First-principles data

1. Ni2SrSi2 [Cmcm], (112) face, top layer Si, then Sr: r2SCAN surface formation energy 1.2 J m⁻²
2. TiO2(B) [C2/m], (010) surface, ending in TiO2 over TiO2: r2SCAN surface formation energy 0.9 J m⁻²; vs experiment: TiO2 (rutile, P42/mnm): mean surface energy 2.2 J/m² (calorimetry)
3. Mo2N [P63/mmc], (10-11) surface, ending in N over Mo: r2SCAN surface formation energy 2.9 J m⁻²
4. ordered AgTe0.5Se0.5S [Cc], (010) face, top layer S, then Ag: r2SCAN+rVV10 surface formation energy 0.5 J m⁻²
5. L12 ZrAl3 [Pm-3m], (111) surface, ending in ZrAl3 over ZrAl3: r2SCAN surface formation energy 1.1 J m⁻²
6. MnTb3B7 [Cmcm], (100) face, top layer MnTb3B7, then MnTb3B7: r2SCAN surface formation energy 2.2 J m⁻²
7. GaRhY [Pnma], (101) face, top layer YRh, then Y: r2SCAN surface formation energy 1.3 J m⁻²
8. NiSnO3 [R3c], (11-20) surface, ending in O over 2 O: r2SCAN+U surface formation energy 1.8 J m⁻²
9. indium(I) selenide [Pnnm], (010) face, top layer In, then Se: r2SCAN+rVV10 surface formation energy 0.4 J m⁻²
10. ZnBa3ON2 [P4/mmm], (110) face, top layer ZnBa3ON2, then ZnBa3ON2: r2SCAN surface formation energy 0.4 J m⁻²
11. MoTiSr2O6 [C2/m], (100) face, top layer 2 O, then Sr2TiMoO2: r2SCAN+U surface formation energy 1.2 J m⁻²
12. ordered Hg0.2Cd0.8Te [R3m], (11-20) face, top layer HgCd4Te5, then HgCd4Te5: r2SCAN+rVV10 surface formation energy 0.3 J m⁻²